Simulation summary

PBE run on Sr5Al9 [R-3m, rhombohedral], -1% (0001) biaxial strain finished: DOS near EF (about ±0.4 eV) = 0.461 states/eV per atom, E_strain = 1.816 meV atom⁻¹, average in-plane stress (tensile positive) = -1.058 GPa
LDA (VWN) run on CdSn2Se2Te [C2, monoclinic], ordering with C2 symmetry, 50% of pairs unlike finished: DOS near EF (about ±0.4 eV) = 0.172 states/eV per atom
r2SCAN run on HfMo2N3 [C2/m, monoclinic], ε_[010] = +1.6%, uniaxial finished: DOS near EF (about ±0.4 eV) = 0.342 states/eV per atom, E_strain = 3.458 meV atom⁻¹, σ (uniaxial, tension positive) = 6.384 GPa
r2SCAN run on TaMo3S8 [P-6m2, hexagonal] finished: DOS near EF (about ±0.4 eV) = 0.166 states/eV per atom
PBE run on RuCo4Si10 [I4/mmm] finished: DOS near EF (about ±0.4 eV) = 0.402 states/eV per atom
r2SCAN run on Ti3TaO8 [P2/m] (remark: doubtful) finished: DOS near EF (about ±0.4 eV) = 0.314 states/eV per atom, spin polarisation near the Fermi level = 63.42 %
LDA run on LaRu3GeSi [P6/mmm, hexagonal] finished: DOS near EF (about ±0.4 eV) = 0.860 states/eV per atom
WC run on WFe [Cmmm, orthorhombic] finished: DOS near EF (about ±0.4 eV) = 0.831 states/eV per atom, largest atomic spin magnetic moment = 1.876 Bohr magnetons
PBEsol run on Si7Ge3Sn4 [Imm2, orthorhombic] finished: DOS near EF (about ±0.4 eV) = 0.105 states/eV per atom
r2SCAN run on ZrTi3Si4 [Cmc2_1, orthorhombic] finished: DOS near EF (about ±0.4 eV) = 0.354 states/eV per atom
PBE+D3(BJ) run on InVSe4 [Pmn21] (remark: doubtful: the average over energy may be far from the value at the Fermi level itself, and can even change the other way) finished: DOS near EF (about ±0.4 eV) = 0.562 states/eV per atom
r2SCAN run on Cd5HgTe6 [C2/m, monoclinic] finished: DOS near EF (about ±0.4 eV) = 0.142 states/eV per atom